* 3-fold supercell of the molybdenum Σ3(112) grain boundary containing interstitial carbon at position 1: PET-MAD (a learned potential) E_seg per defect -1.25 eV, excess volume per unit area 0.197 Å